[r²SCAN+rVV10] rock salt ZnO with Li on 8.33% of the cation sites and Sc on 8.33% of the cation sites, stress-free, one quasi-random Zn40Li4Sc4O48 cell: average Bader charge of Zn = 1.33 e, average Bader charge of Sc = 2.06 e, average Bader charge of Li = 0.90 e, average Bader charge of O = -1.36 e
[LC-ωPBE-D3(BJ)/SMD//B3LYP-D4 with no outer waters] aqueous conversion of [Fe(C5H7O2)2(H2O)2]⁺ (octahedral, sextet, ligand bound by 4 carbonyl O) to [Fe(C5H7O2)2(H2O)]⁺ (trigonal bipyramidal, sextet, ligand bound by 4 carbonyl O), balanced by liquid water; ligand, in any protonation state: acetylacetonate (remark: not checked against measurements): standard free energy change ΔG° at 25 °C = 18.1 kJ/mol
[rev-vdW-DF2] elementary step N2O* → NO* + N* on O-covered Mo(110) with 10.7 preadsorbed O atoms per nm², 1.12 nm² cell (remark: this method missed its lab check on clean surfaces' barriers; the layer has a lower arrangement that the search missed; the barrier may be far too high, as the path may not begin at the reactant's lowest pose; the layer rearranges into a higher form than its reference, and a lower one may exist; the barrier may be far too high, as the top wasn't joined to the reactant; no saddle, as the path falls straight to the products): maximum energy along the proposed reaction path, relative to the gas-phase reactant = -1.05 eV
[r²SCAN ΔSCF on r²SCAN+rVV10 geometries] bare monoclinic HfO2(-111), surface O atom (bonded to 2 Hf, and to W of the adsorbate; 0.2 Å above the adsorbate-free surface's top heavy atom) beside the adsorbed product of the step WF6 → WF5* + F*, coverage 0.76 per nm² (remark: its lab check passed, but had no case like this; the product may have lower forms): O 1s binding energy (referenced to the vacuum level of the adsorbate-free surface, calibrated to one measured line) = 536.30 eV, ΔBE(O 1s) vs. the substrate peak = 0.82 eV, initial-state contribution to the O 1s core-level shift relative to the substrate peak = 0.78 eV, final-state term of ΔEB(O 1s) relative to the substrate peak = 0.04 eV
[r²SCAN with semicore states] amorphous indium-zinc oxide (2:1 In:Zn), In atom (bonded to 5 O at 2.06 to 2.21 Å), defect-free, quenched sample 3 (remark: such values missed their lab check, which had only other elements; a learned potential made the glass; the sign means little, as η is near 1): ¹¹⁵In NMR quadrupolar coupling parameter C_Q = 115 MHz
[HISS] baddeleyite (ZrO2), Sr_Zr, net spin 2 μB at charge +2 and 1 μB at charge +1, in a metastable form at charge +1 (remark: the same atoms are lower as another defect; the host also self-traps holes; such values missed their lab check): vertical excitation energy from the VBM to the defect level, initial charge state +2 = 2.41 eV
[rev-vdW-DF2 with spin-orbit coupling] parallel bilayer of CdI2-type CaBr2 in AbC AbC stacking, sites lettered from the bottom, anions in capitals (remark: not checked against measurements): valence band edge position EV relative to E_vac above the slab (at 0.14 of the path from Γ to M) = -7.458 eV, VBM weight on layer 1 from the bottom = 50 %, VBM weight on layer 2 from the bottom = 50 %, conduction band minimum at M relative to the top vacuum level = -2.902 eV, layer 1 contribution to the CBM (layers counted from the bottom) = 50 %, layer 2 contribution to the CBM (layers counted from the bottom) = 50 %
[PBEsol] cubic BAs [F-43m, No. 216], in compression along [111], other stresses relaxed: compressive true stress σ_true at 24% compressive strain = 80.7 GPa, compressive true stress σ_true at 26% compressive strain = 55.3 GPa
[r²SCAN+rVV10] amorphous Si52N56H16 (a model of Si-rich SiN:H at 13 at.% H concentration), one Ar atom, at one cell's bottleneck, in a ring of 8 Si and 5 N atoms, centred 1.39 Å from the nearest atom of the undisturbed glass, closest contact Ar to H 2.13 Å (remark: the glass is a bond-switching model): hopping distance for the barrier crossing = 4.3 Å, Δr_max of the glass atoms (initial to final state of the jump) = 0.6 Å, ETS − E(shallower site) for that single hop at coarser settings = 1.43 eV, single-hop migration barrier from the deeper site (coarser settings) = 2.25 eV
[PBEsol on r²SCAN geometries] cubic tantalum carbide (TaC) [Fm-3m, No. 225], migration of the Na interstitial (remark: not checked against measurements): 3D migration barrier = 0.93 eV, formation energy of the highest transition state for Na migration, referenced to bulk Na = 12.24 eV
[ωB97M-V//ωB97X-D3(BJ)] gaseous Y(OAc)3, name: tris(acetato)yttrium (remark: not checked against measurements): first vertical ionization energy = 10.72 eV, adiabatic ionisation energy = 9.82 eV
[r²SCAN on a learned potential's geometries] one additional O atom incorporated in an amorphous Ru50Ti50 matrix, mean over cells (remark: a learned potential made the glass; too high, as those sites weren't relaxed in DFT): median energy of its other sites above the most stable = 1.79 eV
[r2SCAN] Ti_Sn-doped Zn2SnO4 (P4122) at 12.5% site fraction, 1.5×10²¹ Ti/cm³, periodic array of neutral dopants, at the undoped r2SCAN lattice, no spin-orbit coupling (remark: not checked against measurements): energy of the lowest VBM-derived level in the doped crystal relative to the undoped VBM = -0.011 eV, weight of the lowest split VBM level in the spectral function = 71 %, ΔE on doping of the 2nd-lowest split VBM level = 0.057 eV, spectral weight (SW) of the second lowest of the levels split from the top of the valence band = 20 %
[r²SCAN molecular dynamics] BN, recoiling B atom, hexagonal BN structure, bonded to 3 N, 192-atom cell at 0 K, at r2SCAN+rVV10's lattice, kicked about 3° off [0001], 88° from pointing at a bonded neighbour, on a line that passes 0.2 Å from the N atom 3.2 Å ahead, one trajectory after a recoil of 39.1 eV: PKA displacement at t = 256.57 fs = 0.47 Å, PKA displacement at t = 385.86 fs = 0.18 Å
[LDA] ZrO2 in the tetragonal P42/nmc phase with 3.12% anion-site N substitution and compensating vacancies on 1.56% of the O sites, clamped to the polar phase's (111) plane at -2% biaxial strain, in its own lowest orientation, Zr32O61N2 cell (remark: the same calculation in r2SCAN+rVV10 missed its lab check): film energy relative to the polar orthorhombic phase (Pca2_1) film = -25.8 meV per formula unit
[HSE06] tetragonal HfSiO4 [I41/amd, No. 141], Ti_Hf–Al_Si center, in its lowest form at each charge (remark: the supercell may bias an open shell's anisotropy; not checked against measurements): Fermi level above EV at which the stable charge state changes between 0 and -1, for a hydrostatic volume change of -1.5% = 0.708 eV, Fermi level above EV at which the stable charge state changes between 0 and -1, for a hydrostatic volume change of +1.5% = 0.715 eV, defect level E(0/-1) − Ev, (001) biaxial strain of -2% = 0.669 eV, defect level E(0/-1) − Ev, (001) biaxial strain of +2% = 0.727 eV, CTL (0/-1) from the valence band edge at -1% strain, [100] uniaxial loading, most favourable orientation = 0.734 eV, CTL (0/-1) from the valence band edge at +1% strain, [100] uniaxial loading, most favourable orientation = 0.750 eV
[r²SCAN on r²SCAN+rVV10 geometries] (0001)-oriented wurtzite-phase ZnO, surface-hydroxylated to 5.6 bridging OH groups/nm², intact adsorbed PH3, coverage 0.92 per nm² (remark: the slab has an unscreened polarization field; a bond of the surface opens): vacuum level (VL) shift due to the adsorbate, referenced to the adsorbate-free surface = -0.10 eV
[HSE06 on r²SCAN+rVV10 geometries] wurtzite Al0.75Sc0.25N with carbon and oxygen impurities occupying 2.08% and 2.08% of the anion sublattice, respectively, stress-free, one quasi-random Al36Sc12CN46O cell (remark: this method missed its lab check): calculated bandgap (counting any defect levels) = 3.88 eV
[HSE06-D3//r²SCAN+rVV10] Sn(NMe2)4 adsorbed on bare GaAs(110), coverage 0.74 per nm², intact (remark: the same calculation in r2SCAN+rVV10 missed its lab check; partly dissociated, with a bond stretched by over 18%): electronic adsorption energy ΔE_ads, exothermic negative = -2.43 eV
[PW6B95-D3(BJ)//ωB97X-D3(BJ)] intermediate in the gas-phase formation of MoOClF3 and BCl2F from MoOF4 and BCl3 via ligand exchange, singlet, with both the old and the new bonds (remark: not checked against measurements): enthalpy change from the free reactants at 298 K = 3.6 kJ/mol
[HSE06] O_i near the a-HfO2/a-Al2O3 interface, 0.9 Å into the amorphous HfO2 from interface 1, bonded to 1 Hf + 1 O at charge +2, bonded to 2 Al + 1 Hf at charge -2 (remark: one site in one model): total spin moment in charge state +2 = 2 Bohr magnetons, closest-neighbor bond length of the O atom, to another O, charge state +2 = 1.191 Å, intrinsic atomic orbital charge, O atom, q = +2 = 0.03 e, maximum Hirshfeld spin moment on a single atom (O), charge state +2 = 0.98 Bohr magnetons
[r2SCAN] amorphous gallium-zinc oxide (5:1 Ga:Zn), Ga atom (bonded to 5 O; to 4 O without the defect; 2.43 Å from the defect) at interstitial H (charge -1; as a hydroxyl; nearest metals Ga at 2.4 Å, Ga at 2.5 Å, Ga at 2.9 Å, Ga at 3.0 Å and Ga at 3.2 Å) (remark: such values missed their lab check; a learned potential made the glass; metals trap two of the electrons; includes a lasting rearrangement of the glass): ⁷¹Ga quadrupole coupling C_Q (eQV_zz/h) = -10.4 MHz, η (EFG) = 0.56
[r²SCAN+rVV10//rev-vdW-DF2] AlI3 adsorbed on Al/Rh-terminated RhAl(110) precovered with 4.9 I per nm², 1.01 nm² cell (remark: the same calculation in rev-vdW-DF2 missed its lab check on clean surfaces; an adsorbed state may be short-lived; it may split as it lands; the clean surface was searched harder than the layer): change in adsorption energy relative to the clean surface (positive = weaker binding) = 2.71 eV
[optB88-vdW//rev-vdW-DF2] Al(N(CH3)2)3* + ZrF4* → Al(N(CH3)2)3F* + ZrF3* on Al-terminated D0_23 ZrAl3(110) (remark: the same calculation in rev-vdW-DF2 missed its lab check): barrier height from the separately adsorbed reactants = 1.54 eV